crystal & symmetry & case & functional & remark & result \\
\hline
bare AlN(10-10) & - & ordered monolayer of the carboxylic acid C12H24O2 (R-COOH → RCOO* + H*, R = undecyl, H* on a surface anion) & rev-vdW-DF2 & not checked against measurements; a small difference, which magnifies errors & reaction energy per added molecule (on going from 2.59 to 3.24 per nm², negative if favourable) -5.6 eV; reaction energy per added molecule (on going from 3.24 to 4.32 per nm², negative if favourable) -3.1 eV \\
the reaction Mo((CH3)3CN)2Cl2* → Mo(CH3C(CH2)(CH3)N)((CH3)3CN)Cl2* + H* on Mo(110) precovered with 11.4 H per nm² & - & 1.75 nm² cell & optB88-vdW//rev-vdW-DF2 & the same calculation in rev-vdW-DF2 missed its lab check on clean surfaces' barriers & activation barrier from the adsorbed reactant 0.85 eV; energy of the transition state relative to the gas-phase reactant -3.40 eV; energy of the transition state less that on the clean surface, both relative to the gas 1.33 eV \\
orthorhombic RhSi & Pnma & Ge_Rh defect, element-rich limits at μi = μi(pure element) or where a vacancy formation energy reaches zero, other compounds neglected & PBEsol on r2SCAN geometries & not checked against measurements & solution energy (Rh-rich, Ge from bulk Ge) 3.04 eV; solution energy (Si-rich, Ge from bulk Ge) 1.27 eV \\
reaction Ru(C2H5)Cp(CO)2* → Ru(C2H5)(CO)2* + (Cp)* on Ru(0001) precovered with 10.1 H per nm² & - & slab area 1.59 × 10⁻¹⁴ cm² per cell & optB88-vdW//rev-vdW-DF2 & the same calculation in rev-vdW-DF2 missed its lab check on clean surfaces' barriers; the barrier may be too high, as the path starts above the reactants' lowest state; the search may have missed a lower arrangement of the layer; DFT didn't follow the whole path & activation barrier from the adsorbed reactant 1.39 eV; energy of the transition state relative to the gas-phase reactant -0.99 eV \\